First-principles data

crystal	space group	method	formation energy per atom [eV/atom]
Tl$_3$Y$_3$WO$_{12}$	#146	r²SCAN	-2.38
KTa7Nb2C9	P4/mmm	r²SCAN	-0.55
LuTh$_2$SiC	#63	r²SCAN	-0.51
Ag2BiO4	I41/a	r²SCAN	-0.55
NaGd$_{15}$Ti$_{15}$PO$_{48}$	#1	r2SCAN+U	-3.45
TmNb$_3$MoS$_8$	#194	r²SCAN	-1.48
CsNi$_{10}$Sn$_2$Te$_4$	#123	r2SCAN+rVV10	-0.29
Tl$_2$Cd$_2$GaTa$_3$O$_{14}$	#12	r2SCAN+rVV10	-2.19
YInAs$_2$	#156	r²SCAN	-0.87
TlPb$_{15}$Te$_{16}$	#229	r²SCAN	-0.48
Al2TiTe4	R3m	rev-vdW-DF2	-0.44
Ni$_2$GaSi$_3$	#224	revTPSS	-0.42
La$_2$Bi$_9$SnO$_2$Se$_7$	#8	r²SCAN	-0.89
Na$_3$Ta$_8$N$_{12}$	#162	r²SCAN	-1.10
TiTa$_3$Ni$_{12}$	#123	r²SCAN	-0.36
TlGeS	#164	vdW-DF3-opt2	-0.24